r2SCAN-D4//ωB97X-D3(BJ) gives the reactant complex of the gas-phase abstraction Cu(hfac)(vtms) + H → Cu(Si(CH2)(CH3)2(CHCH2))(hfac) + H2 (doublet; hfac: hexafluoroacetylacetonate, vtms: vinyltrimethylsilane, SiC5H12) (remark: not checked against measurements) a ΔH(298 K) relative to separated reactants of -53.4 kJ mol⁻¹.

RPBE on rescaled rev-vdW-DF2 geometries predicts that S migration toward the interior of RhAl at its Al/Rh-terminated (110) facet (1.3 S atoms/nm², from the most stable surface site to the most stable site 2.15–4.3 Å below the surface) (remark: not checked against measurements; the saddle leads to a state with a displaced host atom) has an overall energy barrier without zero-point correction of 6.24 eV.

DFT-HSE06 gives an H interstitial near the interface of fully strained In0.5Ga0.5P on GaAs(001) (z = 7.1 Å into GaAs from interface 1, at charge +1 1 As and 1 Ga neighbours, at charge -1 1 Ga neighbours) (remark: one site in one model; shallow levels aren't counted) a preferred charge state in the p-type limit (Fermi level at the GaAs VBM) of 1 e and a charge state with the lowest formation energy for E_F at the CBM of GaAs of -1 e.

DFT-PBEsol gives the band of the bend of SH bonded to three Zn (the higher in wavenumber of 2 such; one mode per cell) at the reacting site after the step S-H* + HfCl4 → S-HfCl3* + HCl on ZnS(110) (B3 structure) with a partially dissociated H2S layer (1:1 with surface Zn, one-third present as SH + H) (supercell cross-section 1.2 nm²) (remark: not checked against measurements; the product may have lower forms; rough, from few k-points) a total in-plane IR intensity per cell (both components added) of 34 km/mol.

harmonic transition-state theory on RPBE//rev-vdW-DF2 predicts that the reaction Si2H6* → 2 SiH3* on Si-terminated tetragonal WSi2(112) precovered with 4.8 CH3 per nm² (cell cross-section 1.24 nm^2) (remark: the barrier may be too high, as the path starts above the reactants' lowest state; the layer rearranges into a higher form than its reference, and a lower one may exist) has a base-10 logarithm of the per-site reverse rate constant in s⁻¹ at 300 °C and unit coverages of 0.8 and a base-10 logarithm of the reaction probability per incident gas molecule at 300 °C, if not blocked by the layer of -29.2.

HSE06-D3(BJ)//r2SCAN+rVV10 with a ωB97M-V cluster correction gives the etch step (*Si)3CH + OH(g) → (*Si)3C• + H2O(g) (OH• taking H) on 4H-SiC(000-1), with one H on each top C atom (0.98 nm² cell) (remark: not checked against measurements; its electronic state is in doubt; on the hexagonally stacked one of this polytype's two terraces; the gas has taken charge in one state, which semilocal DFT tends to put too low) an initial-state adsorption energy E_ads (negative values indicate binding) of -0.08 eV.

HSE06 on r2SCAN geometries predicts that an O atom (bonded to 1 In and 2 Zn; 2.82 Å from the defect) at interstitial H (charge +1; as a hydroxyl; nearest metals Ga at 2.4 Å, Zn at 2.5 Å, Ga at 2.8 Å, Zn at 2.9 Å and Ga at 3.1 Å) in amorphous multicomponent oxide with In, Ga and Zn cations in a mole ratio of 3:2:1 (remark: such values missed their lab check; a learned potential made the glass) has an electric quadrupole coupling constant C_Q of the O-17 nucleus of -4.67 MHz.

HISS gives a Va_{Mg} center in rock-salt magnesium monoxide (μ_tot(q = +2) = 4 μB, μ_tot(q = +1) = 3 μB) (remark: the spin is unsure; the carrier changes its orbital on the way; such barriers missed their lab check, and real ones can be far lower) an E_b,p (classical, CC diagram, q = +1 before capture) of 0.14 eV and a hole capture barrier from Marcus theory (initial charge state +1) of 0.12 eV.